Computed values

bare Cu(111), C atom (bonded to 3 H and O; one of 3 alike) of intact adsorbed Si(nPr)(OMe)3, coverage 0.67 per nm² by r2SCAN on r2SCAN+rVV10 geometries -> Bader charge of C (ground state) 0.41 e, Bader charge of C (with the core hole, counting its charge) -0.65 e, adsorbate's gain of Bader electrons with the core hole (which overstates the charge transfer) 0.35, range of the initial-state C 1s shifts over the like atoms (highest less lowest) 0.33 eV
H atom transfer from adsorbed CH₃NH to the Si-terminated C54-TiSi₂(111) surface, leaving CH₂NH* by rev-vdW-DF2 (remark: not checked against measurements) -> reaction energy (each species adsorbed separately) 0.29 eV